Crystal; Symmetry; Functional; CBM effective mass [m_e]
monoclinic Ga4ScYN6; No. 8; LDA; 0.49
SrMgFeH6; F-43m; PBE; 0.94